Simulation summary

crystal; symmetry; system; theory; remark; result
a-Al₂O₃; -; reaction Al-O + H2O → Al-OH + H-O of one molecule with one Al-O bond, averaged over 3 representative bonds; r2SCAN on r2SCAN+rVV10 geometries; "the same calculation in r2SCAN+rVV10 missed its lab check on reaction energies; a learned potential made the glass; the search is unsure in glasses with a metal; many such bonds gave no path; at some sites the attacked bond doesn't fully break; at some sites it includes a lasting rearrangement of the glass"; overall reaction energy from the free gas molecule and guest-free glass to the product (negative if downhill) 0.78 eV
monoclinic hafnium oxide; P2₁/c; substitutional carbon on the oxygen site paired with substitutional tungsten on the hafnium site, charge -2, at a 4-fold site of O, C1 symmetry, atom: the defect's C, with 1 W and 3 Hf as neighbours; r²SCAN; -; "ω_E (stiffest axis, all other atoms clamped) 818 cm-1; single-atom vibrational frequency along the axis of intermediate stiffness with all other atoms frozen 634 cm-1; lowest vibrational wavenumber from the single-atom partial Hessian (all other atoms frozen) 578 cm-1"
non-crystalline In-Zn oxide of metal composition In:Zn = 2:1; -; "O atom (bonded to 3 In and 1 Zn; 2.89 Å from the defect) at interstitial H (charge -1; as H on metal; nearest metals In at 1.9 Å, In at 2.1 Å, In at 3.6 Å, In at 3.7 Å and In at 3.8 Å)"; HSE06 on r2SCAN geometries; "such values missed their lab check; a learned potential made the glass; usually not the lowest form at this charge; the sign means little, as η is near 1"; ¹⁷O C_Q -2.96 MHz
an extra Mg atom in hydrogenated amorphous silicon, with 10% H; -; charge +2, Fermi level at mid-gap, mean over cells' lowest sites; r2SCAN+rVV10 on r2SCAN geometries; "not checked against measurements; a learned potential made the glass; the glass settled further in some cells"; "E_sol (ref. bulk Mg) 0.27 eV; incorporation energy relative to an isolated Mg atom -1.55 eV"
gas-phase reaction SiH3I → SiHI + H2; -; -; ωB97M(2)//PBE0-D3(BJ); the same calculation in ωB97M-V missed its lab check on main-group barriers; enthalpy of activation at 298 K for a single step 255.7 kJ mol⁻¹
beta-Ga2O3; C2/m; K on Ga's site, on the 4i site with 6 O neighbours at a mean 2.00 Å; DD-RSH-CAM; a lower state may be missing; emission FWHM at 300 K for electron capture in charge state -1 0.74 eV
ZB gallium arsenide; -; substitutional cobalt on the gallium site, defect density 1e20 cm-3, -1 charge state, 3 unpaired spins, electron-phonon scattering not included; r2SCAN + T-matrix and Boltzmann transport; "this method missed its lab check on dopants that give free carriers; leaves out scattering by the defect's spin or reorientation; the change in the bonds probably reaches beyond the atoms calculated"; "average defect scattering rate of 0.5 THz phonons from mass contrast alone 0.00026 ns⁻¹; average defect scattering rate of 1 THz phonons from mass contrast alone 0.0051 ns⁻¹; average defect scattering rate of 1.5 THz phonons from mass contrast alone 0.039 ns⁻¹; average defect scattering rate of 2 THz phonons from mass contrast alone 0.30 ns⁻¹; average defect scattering rate of 3 THz phonons from mass contrast alone 1.2 ns⁻¹; average defect scattering rate of 4 THz phonons from mass contrast alone 0.19 ns⁻¹"
NH₂/NH-terminated amorphous Si₃N₄ (4.3 NH₂/nm², 4.3 NH/nm²); -; methanesulfonic acid adsorbed, 1.16 nm² of surface per supercell; ωB97M-V//r2SCAN+rVV10; "not checked against measurements; one patch of a glass that a learned potential made; the slab has a lower form"; E_ads of the molecule (negative = bound) -1.03 eV
amorphous indium gallium zinc oxide with an atomic ratio of In:Ga:Zn = 1:2:1; -; Ga atom (bonded to 4 O at 1.82 to 1.86 Å), defect-free, melt-quenched sample 2; HSE06 on r2SCAN geometries; "such values missed their lab check; a learned potential made the glass"; quadrupole interaction constant C_Q of the ⁷¹Ga nucleus -15.7 MHz
amorphous InGaZnO4 (cooled at 3 K/ps); -; "In atom (with a share of the trapped electrons; neighbours O at 2.18, 2.24, 2.40, 2.44 and 2.44 Å; nearest metal Ga at 2.64 Å; 4.46 Å from the defect) at interstitial H (charge -1; as a hydroxyl; nearest metals Ga at 2.4 Å, Zn at 2.6 Å, Ga at 2.6 Å, In at 2.7 Å and In at 2.9 Å)"; LAK ΔSCF on r2SCAN geometries; "not checked against measurements; a learned potential made the glass; metals trap two of the electrons, and in HSE06 such forms are almost never as stable as charge +1; includes a lasting rearrangement of the glass; without the cell's charged background, about 0.2 eV higher per unit of positive charge"; In 3d XPS binding energy shift vs. the mean over In atoms in the defect-free film -0.02 eV
the aqueous cleavage of the Si-O bond of Si(NHSiH3)(OSiH3)(OH)-OSiH3 (a cluster model of silicon oxynitride) by H3PO4; -; 3 further explicit waters, etchant at 1 mol/L, associative path; ωB97M-V/SMD//B3LYP-D4; "this method missed its lab check; no saddle was found, so a constrained structure stands in for it"; free energy of the Si–O bond-forming transition state TS1 relative to the isolated reactants at 25 °C 54.4 kJ mol⁻¹
diamond cubic silicon; -; interstitial carbon atom paired with an interstitial hydrogen atom, charge +1, Cs symmetry, local vibrational mode: the 3rd highest of 7, a bend or wag of H across its bond to C; r²SCAN; -; "harmonic frequency ω 986 cm-1; harmonic mode frequency ω (64-site supercell, Brillouin zone sampled at one point) 976 cm-1; ω_harm (¹²C → ¹³C at the defect's C) 982 cm-1"
interstitial C at the Σ5 (310)[001] symmetric tilt grain boundary in fluorite CoSi2; -; 1.12 solute atoms per nm²; r²SCAN; a lower structure may exist; "smallest distance between an carbon atom and any silicon atom 1.89 angstrom; smallest distance between an carbon atom and any cobalt atom 2.10 angstrom; Bader charge of the C solute -2.24 e; GB expansion along the plane normal, referenced to the clean GB 0.02 angstrom"
gaseous MoOCl(OMe)⁻; -; anion of: chloro(methoxo)oxomolybdenum; ωB97M-V//ωB97X-D3(BJ); -; ground-state 2S + 1 value 2
gaseous P(NEtMe)3; -; -; PBE0-D3(BJ); -; "dipole moment of the molecule, μ 1.12 D; energy of the highest-lying occupied molecular orbital -5.63 eV; calculated ε_LUMO − ε_HOMO 5.41 eV; E_ZPE 879.4 kJ mol⁻¹; standard molar entropy at 298 K 563 J/(mol K); harmonic vibrational frequency of the most intense IR band 1022 cm-1"
one Ru atom on free-standing pristine monolayer GaSe; -; -; rev-vdW-DF2 on r2SCAN+rVV10 geometries; the same calculation in r2SCAN+rVV10 missed its lab check; "E_b at the lowest-energy site, relative to the free atom (positive = bound) 5.44 eV; saddle-point energy for passing through, measured from the free-atom limit -1.67 eV"